Computed values

[r2SCAN on r2SCAN+rVV10 geometries] substrate-free HfO2 film with a thickness of 6 cation layers, cut parallel to the (010) plane of the polar Pca21 crystal, polar axis c, 2×1 cell, bare, doped with 1 La for Hf and 1 interstitial H per 53 Å² cell, dopants in the outermost cation layer at the face with the higher vacuum level before doping (remark: not checked against measurements): solution energy (taking up hexagonal La2O3 and H2O and giving off monoclinic HfO2) = -2.354 eV per La, change on doping in the vacuum-level step (face with the higher vacuum level before doping minus face with the lower vacuum level before doping) = -1.95 eV